Simulation summary

Crystal	Space group	Case	Theory	Remark	Result
CaCu2Sn2	No. 12	-1.5% [001] uniaxial strain	HSE06 hybrid DFT	-	computed band gap 0.0 eV
SrCaPt3Zn	No. 160	-	TM	doubtful: the cell isn't fully relaxed	volume 19 Å³ per atom
HfIrCu	No. 63	under biaxial strain of +0.8% in the (010) plane	PET-OMat-S (machine-learned potential)	without LO-TO splitting	highest zone-center phonon frequency 230 cm⁻¹
Ag3In	No. 139	-	r2SCAN meta-GGA	-	lattice constant a 4.209 Å; lattice constant c 8.283 Å; density 9.923 g/cm³; mean distance to the nearest neighbour 2.952 Å
Cd2AlBiO6	No. 146	-	OFR2	doubtful	hole mass (harmonic mean over directions) 2.505 m_e
Y2ZnTiO6	No. 148	-	HSE06 hybrid DFT	without LO-TO splitting	highest zone-center phonon frequency 737 cm⁻¹
MoRh2	No. 63	-	HSE06 hybrid DFT	-	lowest optical phonon at the zone centre (negative if imaginary) 116.7 cm⁻¹
WRu2Zn	No. 225	-	HSE06 hybrid DFT	-	density of states within about 0.2 eV of the Fermi level 0.062 states/eV per atom
PbS2	No. 58	-	r2SCAN meta-GGA	-	volume 28 Å³ per atom
ScHfCu4	No. 123	constrained to the ScHfAu4 lattice	HSE06 hybrid DFT	-	computed band gap 0.0 eV
CSi5	No. 156	-	PET-MAD-S 1.6 (machine-learned potential)	-	volume 17 Å³ per atom
tetradymite Bi2Te2S	-	sheared by +2.4% between the [11-20] and [0001] axes	rVV10	without LO-TO splitting	highest zone-center phonon frequency 184 cm⁻¹
1T-TiS2	-	+2% [11-20] uniaxial strain	GFN1-xTB (tight binding)	doubtful: it relaxed to a cell whose proportions differ from the given one's by over 8%	lowest optical phonon at the zone centre (negative if imaginary) 220.0 cm⁻¹
La7In	No. 225	-	HISS	without LO-TO splitting	highest zone-center phonon frequency 92 cm⁻¹
MnMo4	No. 166	-	PET-OMat-S (machine-learned potential)	not the ground state	formation energy 0.1 eV per atom
Fr2CuCl5	No. 123	-	v2-sregTM	-	computed band gap 0.0 eV